Simulation summary

We ran hybrid DFT (HSE06) on orthorhombic Tl2CuICl3 (No. 71) and found that its largest unsigned sphere-projected magnetic moment among copper sites is 0.56 μ_B.
We ran hybrid DFT (HSE06) on MnTiO4 (Cccm) and found that its largest unsigned sphere-projected magnetic moment among manganese sites is 2.61 μ_B.